compound	space group	case	method	theoretical energy gap [eV]	experimental value
hexagonal boric oxide	P-6	-	HSE	7.53	B2O3 (amorphous): optical gap = 7.2 eV
cubic MgNbIrZn	F-43m	-	HSE	1.29	-
orthorhombic V3O2(BO3)	P21212	-	HSE	1.39	-
orthorhombic Cu2SiTe3	Imm2	-	HSE	0.05	-
tetragonal KLiAgSbS4	P-421m	-	HSE	2.33	-
MnScHf3N5	R3m	-	r²SCAN	0.00	-
triclinic HgMn6O13	P-1	-	r2SCAN+U	1.73	-
SiC	P3	-	r²SCAN	2.70	SiC (4H, P63mc): band gap = 3.26 eV (below 5 K)
cubic Hf4V2O	Fd-3m	-	r²SCAN	0.00	-
monoclinic TaNi13Pd2Al4	C2/m	-	r²SCAN	0.00	-
orthorhombic Y3ReO7	C2221	-	HSE	1.83	-
cubic plumbic oxide	Pa-3	-	HSE	2.24	PbO2 (β, P42/mnm): optical gap = 1.7 eV
tetragonal PtTi7O16	P-42m	-	r²SCAN	1.44	-
trigonal Hf9Hg5C8	P-3m1	-	r²SCAN	0.00	-
NaMgWN3	Pca21	-	r²SCAN	2.85	-
Mg13ZnGe14Sb27P	P1	-	HSEsol	1.03	-
rhombohedral K2Y3Cu4Sn4	R-3m	-	r2SCAN+rVV10	0.00	-
tetragonal Zn2InNbN4	I-42m	-	HSE	3.04	-
cubic Th3Ni3Sb4	I-43d	-	r2SCAN+rVV10	0.85	-
tetragonal LiAlSi2As4	I-4	start: r²SCAN	GW (G₀W₀@r2SCAN)	2.04	-
KRhTe	P4/nmm	-	r2SCAN+rVV10	0.00	-
CsTiTaO5	Pnma	-	HSE	4.70	-
monoclinic Li3Zn2SbO6	C2/m	-	HSE	4.55	-
hexagonal WMoB4	P-6m2	spin-restricted	r²SCAN	0.00	-
hexagonal Ca3Mg2Te5	P63/mmc	-	DD-RSH-CAM with spin-orbit coupling	2.60	-
monoclinic InSiO3	C2/c	-	r2SCANh	3.62	-
tetragonal CrNb4Te4	I4/m	spin-restricted	r²SCAN	0.24	-
rhombohedral Na3Ca3NbO7	R3	-	HSE	5.20	-
rhombohedral In2Ti4N3	R-3m	-	r²SCAN	0.00	-
tetragonal HfNi6Pt4ZnAl8	I4/mmm	-	GGA-PBEsol	0.00	-
orthorhombic Li4AgGaAs2Se	Cccm	-	HSE	1.48	-
trigonal NaTa3N4	P-3m1	-	r²SCAN	0.00	-